A substitutional Au impurity at the Ni site in NiGa₅ intermetallic (space group I4/mcm) (1 in 4) was studied in PBEsol (remark: doubtful), where its electronic DOS in a window of about ±0.4 eV centered on the Fermi energy equals 0.234 states/eV per atom.